Computed values

1. LaMnCoGe (space group R3m): DFT-LDA (remark: doubtful) formation energy referenced to the R-3m phases of LaCo₂Ge and LaMn₂Ge 32.43 meV per atom